Calculated properties

| Crystal | Case | Method | Remark | Al 2p3/2 core-level binding energy (CLBE, from the surface's pre-adsorption vacuum level, aligned to one measured peak) [eV] |
|---|---|---|---|---|
| silicon (100) surface in the 2×1 reconstruction with one fluorine atom bonded to each dimer atom | Al atom (bonded to O and 2 C, and to F of the surface) of intact adsorbed AlMe2(OiPr), coverage 0.85 per nm² | HSE06 ΔSCF on r2SCAN+rVV10 geometries | its lab check passed, but had no case like this; its calibration, in a metal, may not carry over; at best metastable, as a reacted form is lower | 80.33 |